crystal & system & functional & result \\
\hline
pair of neutral Zn and Ta atoms in vacuum & spin treatment: unrestricted, state: lowest found & scalar-relativistic r2SCAN & expectation value of S² at a separation of 0.8 Å 3.77; expectation value of S² at a separation of 0.9 Å 8.76; expectation value of S² at a separation of 1 Å 8.76; expectation value of S² at a separation of 1.1 Å 8.76; expectation value of S² at a separation of 1.2 Å 8.76; expectation value of S² at a separation of 1.3 Å 8.76 \\
pair of neutral Cu and Lu atoms in vacuum & spin treatment: unrestricted, state: lowest found & scalar-relativistic r2SCAN & expectation value of S² at a separation of 0.35 Å 6.01; expectation value of S² at a separation of 0.4 Å 6.20; expectation value of S² at a separation of 0.45 Å 6.05; expectation value of S² at a separation of 0.5 Å 6.02; expectation value of S² at a separation of 0.6 Å 6.00; expectation value of S² at a separation of 0.7 Å 6.00 \\
pair of neutral Pd and Sb atoms in vacuum & spin treatment: unrestricted, state: lowest found & scalar-relativistic r2SCAN & expectation value of S² at a separation of 1.4 Å 3.76; expectation value of S² at a separation of 1.5 Å 3.76; expectation value of S² at a separation of 1.6 Å 3.76; expectation value of S² at a separation of 1.8 Å 0.76; expectation value of S² at a separation of 2 Å 0.76; expectation value of S² at a separation of 2.2 Å 3.76 \\
pair of neutral S and Lu atoms in vacuum & spin treatment: unrestricted, state: lowest found & scalar-relativistic r2SCAN & expectation value of S² at a separation of 1.2 Å 1.05; expectation value of S² at a separation of 1.3 Å 0.75; expectation value of S² at a separation of 1.4 Å 0.76; expectation value of S² at a separation of 1.5 Å 0.76; expectation value of S² at a separation of 1.6 Å 0.75; expectation value of S² at a separation of 1.8 Å 0.75 \\
pair of neutral O and Si atoms in vacuum & spin treatment: unrestricted, state: lowest found & scalar-relativistic r2SCAN & expectation value of S² at a separation of 0.1 Å 6.00; expectation value of S² at a separation of 0.125 Å 2.00; expectation value of S² at a separation of 0.15 Å 2.00; expectation value of S² at a separation of 0.2 Å 2.01; expectation value of S² at a separation of 0.25 Å 2.01; expectation value of S² at a separation of 0.3 Å 2.01 \\
pair of neutral Cl and Te atoms in vacuum & spin treatment: unrestricted, state: lowest found & scalar-relativistic r2SCAN & expectation value of S² at a separation of 1.2 Å 0.76; expectation value of S² at a separation of 1.3 Å 0.76; expectation value of S² at a separation of 1.4 Å 0.76; expectation value of S² at a separation of 1.5 Å 0.76; expectation value of S² at a separation of 1.6 Å 0.76; expectation value of S² at a separation of 1.8 Å 0.76 \\
pair of neutral Cu and Br atoms in vacuum & spin treatment: unrestricted, state: lowest found & scalar-relativistic r2SCAN & expectation value of S² at a separation of 0.25 Å 2.00; expectation value of S² at a separation of 0.3 Å 0.00; expectation value of S² at a separation of 0.35 Å 0.00; expectation value of S² at a separation of 0.4 Å 0.00; expectation value of S² at a separation of 0.45 Å 6.00; expectation value of S² at a separation of 0.5 Å 2.01 \\
an isolated pair of neutral Fe and Nb atoms & lowest electronic state found, spin-unrestricted & scalar-relativistic r2SCAN & expectation value of S² at a separation of 0.6 Å 3.76; expectation value of S² at a separation of 0.7 Å 0.80; expectation value of S² at a separation of 0.8 Å 0.79; expectation value of S² at a separation of 0.9 Å 0.82; expectation value of S² at a separation of 1 Å 0.89; expectation value of S² at a separation of 1.1 Å 0.98 \\
an isolated pair of neutral Ge and Lu atoms & lowest electronic state found, spin-unrestricted & scalar-relativistic r2SCAN & expectation value of S² at a separation of 1.4 Å 0.76; expectation value of S² at a separation of 1.5 Å 0.76; expectation value of S² at a separation of 1.6 Å 0.76; expectation value of S² at a separation of 1.8 Å 0.77; expectation value of S² at a separation of 2 Å 0.78; expectation value of S² at a separation of 2.2 Å 0.93 \\
pair of neutral Na and Xe atoms in vacuum & spin treatment: unrestricted, state: lowest found & scalar-relativistic r2SCAN & expectation value of S² at a separation of 2 Å 0.75; expectation value of S² at a separation of 2.2 Å 0.75; expectation value of S² at a separation of 2.4 Å 0.75; expectation value of S² at a separation of 2.6 Å 0.75; expectation value of S² at a separation of 2.8 Å 0.75; expectation value of S² at a separation of 3 Å 0.75 \\
pair of neutral P and Se atoms in vacuum & spin treatment: unrestricted, state: lowest found & scalar-relativistic r2SCAN & expectation value of S² at a separation of 0.5 Å 3.75; expectation value of S² at a separation of 0.6 Å 3.75; expectation value of S² at a separation of 0.7 Å 0.80; expectation value of S² at a separation of 0.8 Å 0.77; expectation value of S² at a separation of 0.9 Å 0.77; expectation value of S² at a separation of 1 Å 0.76 \\
pair of neutral Tc and Cd atoms in vacuum & spin treatment: unrestricted, state: lowest found & scalar-relativistic r2SCAN & expectation value of S² at a separation of 1.4 Å 0.82; expectation value of S² at a separation of 1.5 Å 0.82; expectation value of S² at a separation of 1.6 Å 3.87; expectation value of S² at a separation of 1.8 Å 3.87; expectation value of S² at a separation of 2 Å 3.88; expectation value of S² at a separation of 2.2 Å 8.82 \\
pair of neutral Al and Ar atoms in vacuum & spin treatment: unrestricted, state: lowest found & scalar-relativistic r2SCAN & expectation value of S² at a separation of 2.6 Å 0.76; expectation value of S² at a separation of 2.8 Å 0.76; expectation value of S² at a separation of 3 Å 0.76; expectation value of S² at a separation of 3.25 Å 0.76 \\
pair of neutral B and Pb atoms in vacuum & spin treatment: unrestricted, state: lowest found & scalar-relativistic r2SCAN & expectation value of S² at a separation of 1.8 Å 3.75; expectation value of S² at a separation of 2 Å 3.75 \\
pair of neutral Ne and Hf atoms in vacuum & spin treatment: unrestricted, state: lowest found & scalar-relativistic r2SCAN & expectation value of S² at a separation of 1.2 Å 1.01; expectation value of S² at a separation of 1.3 Å 1.01; expectation value of S² at a separation of 1.4 Å 1.01; expectation value of S² at a separation of 1.5 Å 1.01; expectation value of S² at a separation of 1.6 Å 1.01; expectation value of S² at a separation of 1.8 Å 2.18 \\
pair of neutral Ga and Se atoms in vacuum & spin treatment: unrestricted, state: lowest found & scalar-relativistic r2SCAN & expectation value of S² at a separation of 0.25 Å 0.75; expectation value of S² at a separation of 0.3 Å 0.75; expectation value of S² at a separation of 0.35 Å 0.75; expectation value of S² at a separation of 0.4 Å 0.75; expectation value of S² at a separation of 0.45 Å 3.76; expectation value of S² at a separation of 0.5 Å 0.75 \\
pair of neutral O and Sb atoms in vacuum & spin treatment: unrestricted, state: lowest found & scalar-relativistic r2SCAN & expectation value of S² at a separation of 1.1 Å 0.76; expectation value of S² at a separation of 1.2 Å 0.76; expectation value of S² at a separation of 1.3 Å 0.76; expectation value of S² at a separation of 1.4 Å 0.76; expectation value of S² at a separation of 1.5 Å 0.76; expectation value of S² at a separation of 1.6 Å 0.76 \\
an isolated pair of neutral Ga and Y atoms & lowest electronic state found, spin-unrestricted & scalar-relativistic r2SCAN & expectation value of S² at a separation of 2.2 Å 6.00; expectation value of S² at a separation of 2.4 Å 2.68 \\
pair of neutral Y and Ru atoms in vacuum & spin treatment: unrestricted, state: lowest found & scalar-relativistic r2SCAN & expectation value of S² at a separation of 0.7 Å 0.76; expectation value of S² at a separation of 0.8 Å 0.76; expectation value of S² at a separation of 0.9 Å 0.76; expectation value of S² at a separation of 1 Å 0.75; expectation value of S² at a separation of 1.1 Å 0.75; expectation value of S² at a separation of 1.2 Å 0.75 \\
pair of neutral S and Sc atoms in vacuum & spin treatment: unrestricted, state: lowest found & scalar-relativistic r2SCAN & expectation value of S² at a separation of 1 Å 3.75; expectation value of S² at a separation of 1.1 Å 0.78; expectation value of S² at a separation of 1.2 Å 3.75; expectation value of S² at a separation of 1.3 Å 0.76; expectation value of S² at a separation of 1.4 Å 0.76; expectation value of S² at a separation of 1.5 Å 0.75 \\
pair of neutral V and Bi atoms in vacuum & spin treatment: unrestricted, state: lowest found & scalar-relativistic r2SCAN & expectation value of S² at a separation of 0.3 Å 2.00; expectation value of S² at a separation of 0.35 Å 0.00; expectation value of S² at a separation of 0.4 Å 0.00; expectation value of S² at a separation of 0.45 Å 0.12; expectation value of S² at a separation of 0.5 Å 0.31; expectation value of S² at a separation of 0.6 Å 0.00 \\
pair of neutral Li and Zn atoms in vacuum & spin treatment: unrestricted, state: lowest found & scalar-relativistic r2SCAN & expectation value of S² at a separation of 2.2 Å 0.76; expectation value of S² at a separation of 2.4 Å 0.76; expectation value of S² at a separation of 2.6 Å 0.76 \\
Cl + Cl system (two neutral atoms in free space) & spin treatment: unrestricted, state: lowest found & scalar-relativistic r2SCAN & expectation value of S² at a separation of 0.45 Å 0.00; expectation value of S² at a separation of 0.5 Å 0.00; expectation value of S² at a separation of 0.6 Å 0.00; expectation value of S² at a separation of 0.7 Å 6.01; expectation value of S² at a separation of 0.8 Å 6.01; expectation value of S² at a separation of 0.9 Å 0.00 \\
pair of neutral Ni and Hg atoms in vacuum & spin treatment: unrestricted, state: lowest found & scalar-relativistic r2SCAN & expectation value of S² at a separation of 2.4 Å 2.01 \\